Simulation summary

I₄K₂Te [I4/mmm] by TM → harmonic mean of the directional hole effective masses 2.375 m_e
BiCsNa₂ [P3̄m1], neutral bismuth vacancy, pure-element reservoirs, 32-atom supercell by PBEsol+D3(BJ) (remark: doubtful: it includes the strain energy of another functional's geometry) → defect formation enthalpy ΔHf 3.03 eV
AsCa [P6̄2m], (101̄0)-oriented surface, film thickness 4.5 Å by BEEF-vdW → theoretical band gap Eg 0.00 eV
KPrS₂ [R3̄m] by HSEsol → maximum spin magnetic moment on a single atom 2.022 μ_B
LiNaSe₂Zn [C2/m], (110)-oriented surface, film thickness 3.8 Å by HISS → theoretical band gap Eg 3.89 eV
Ag2Nb2SeS5 [Cm] by PET-OMAD-S (machine-learned potential) → bulk modulus K 91 GPa
AuCsF₄ [C2/m], cobalt substituting for gold (site 2 of 2), sublattice concentration 1/4 by PBEsol+SOC → net magnetic moment of the simulation cell (spin only) 2.003 μ_B, maximum spin magnetic moment on a single atom 1.725 μ_B, largest orbital moment magnitude on any atom 0.322 μ_B
Ga₂SSe₃Zn [P1], mercury substituting for zinc, sublattice concentration 1/5 by LDA (remark: doubtful: it includes the strain energy of another functional's geometry) → substitution energy 0.98 eV
BiCCaLa₂ [P4/mmm], boron substituting for carbon, dopant: B, 16.7% by HSE06 → DOS within ~0.4 eV of EF 0.394 states/eV per atom
AuHf₂Ta [P4/mmm], (110)-oriented surface, film thickness 11.8 Å by PBEsol → DOS within ~0.2 eV of EF 1.074 states/eV per atom
HfNi₁₁P [C2/m], neutral nickel vacancy (next to 1 Hf, 12 Ni and 1 P), pure-element reservoirs, 26-atom supercell by MACE-MPA-0 (machine-learned potential) → defect formation enthalpy ΔHf 1.11 eV
rhombohedral LiNbO₃ [R3c], lanthanum substituting for niobium, sublattice concentration 1/8 by r2SCAN → net magnetic moment of the simulation cell (spin only) 2 μ_B, maximum spin magnetic moment on a single atom 0.573 μ_B
L12 Pt₃Ti, zirconium substituting for platinum, dopant: Zr, 3.7% by r2SCAN → cell length a 3.936 angstrom, mean dopant-site bond length (CN = 12) 2.826 angstrom, atomic volume change ΔΩ/Ω0 1.183 %
Cl₂Cs [I4/mmm], neutral chlorine vacancy (6-fold site), 30-atom supercell, Cl-rich conditions by r2SCAN+D4 → defect formation enthalpy ΔHf 1.12 eV
RbSe₂Ti [C2/c] by r2SCAN → ΔEf -1.44 eV/atom
Cd₃Se₂Te₃Zn₂ [Imm2], (100)-oriented surface, film thickness 8.7 Å by PBEsol → IP 5.24 eV
double perovskite AlCa₂O₆Ta, (010)-oriented surface, film thickness 5.4 Å by mTASK → IP 4.76 eV
GaAl2N2As [P3m1], Cd substituting for Al (site 3 of 4), 1 in 16 by r2SCAN → DOS within ~0.4 eV of EF 0.066 states/eV per atom
Mn2Ga5 [P4/mbm], (100) surface, 8.7 Å film by BEEF-vdW → theoretical band gap Eg 0.00 eV
Ir₂MgNb₂ [P4/mbm] by PBEsol → lowest zone-center optical phonon frequency (negative if imaginary) 65.60 1/cm
Ga₂Si₂Sr [P3̄m1] by HSE06 → DOS within ~0.2 eV of EF 0.100 states/eV per atom
CGeSi₂ [Pmc2₁], neutral germanium vacancy (site 2 of 2), pure-element reservoirs, 32-atom supercell by SevenNet-0 (machine-learned potential) (remark: doubtful: it relaxed to a cell whose proportions differ from the given one's by over 8%) → defect formation enthalpy ΔHf 0.35 eV
In₃Sc₂Sr [P4/mmm], neutral scandium-on-strontium antisite, 24 atoms per supercell by HISS → DOS within ~0.4 eV of EF 0.506 states/eV per atom
Y4CoAg [C2/c], (001) surface, 11.6 Å film by HISS → electron work function 2.92 eV
AlCoIrMg [F4̄3m], (110)-oriented surface, film thickness 12.6 Å by HSE06 → net spin moment 0.37 μB/atom
Cu2NiSnO4 [P2/m] by WC → maximum spin magnetic moment on a single atom 1.530 μ_B
AlAsGa₃P₃ [Pmm2], selenium substituting for phosphorus (site 3 of 6), sublattice concentration 1/12 by HSE06 → substitution energy 1.06 eV
GaAl2Sb3 [P2], neutral Ga-on-Sb antisite (next to 3 Al and 1 Ga), 24-atom cell by PBEsol → theoretical largest gap near EF 0.299 eV, theoretical energy gap between occupied and unoccupied states 0.000 eV
AlBa₂Ga₃O₈ [P3] by SOGGA11 (remark: doubtful: this method may have relaxed the cell to another structure than the given one) → atomic volume 17.5 Å3/atom
AsNaRb₂ [P6₃/mmc], germanium substituting for arsenic, sublattice concentration 1/8 by r2SCAN+D3(BJ) → net magnetic moment of the simulation cell (spin only) 1 μ_B, maximum spin magnetic moment on a single atom 0.452 μ_B
TaMoSSe3 [P3m1], Sb substituting for S (next to 3 Mo), 1 in 6 by HSE06+D3(BJ) → DOS within ~0.4 eV of EF 0.376 states/eV per atom
CrGeMn₂N [I4/mcm] by PBEsol (remark: doubtful) → C13 118.2 GPa, C33 394.3 GPa, C44 105.1 GPa, maximum spin magnetic moment on a single atom 1.291 μ_B, polycrystalline Poisson's ratio ν (Hill average) 0.277, longitudinal sound velocity vl (polycrystalline) 7.042 km s⁻¹